Simulation summary

compound, space group, case, functional, remark, combined contribution of all germanium atoms to the net spin magnetisation [electrons], combined contribution of all oxygen atoms to the net spin magnetisation [electrons], combined contribution of all silicon atoms to the net spin magnetisation [electrons]
alpha-quartz SiO2, P3221, "Ge on Si's site, charge -1, spin 1/2, about C1 symmetry", HSE, "a lower, rearranged state exists", 0.45, 0.53, 0.02